| Compound | Symmetry | Functional | Result | observed |
|---|---|---|---|---|
| Ir1 Sb1 Si1 | P2$_1$3 | GGA-PBE | volume 20 Å³ per atom | - |
| Li3Ni2FeO6 | C2/m | r2SCAN meta-GGA | energy of formation -1.6 eV per atom | - |
| NiSnO2(OH)2 | Fdd2 | r2SCAN+U | volume 9 Å³ per atom | - |
| B1 Eu1 In1 S4 | Ama2 | r2SCAN+rVV10 | energy of formation -1.2 eV per atom | - |
| orthorhombic mercuric oxide | - | r2SCAN+rVV10 | bulk modulus 52 GPa | bulk modulus 44 GPa |
| lithium hydrosulfide (LiHS) | Ama2 | r2SCAN meta-GGA | density 1.41 g/cm³; energy above competing phases -29 meV/atom; cohesive energy 3.16 eV/atom | LiHS (P42/mmc): density 1.38 g/cm³ |
| CsCo3Te3 | P63/m | r2SCAN+rVV10 | computed least direct gap 0.32 eV | - |
| RbBaPdS7 | Cm | HSE06 hybrid DFT | computed band gap 1.9 eV | - |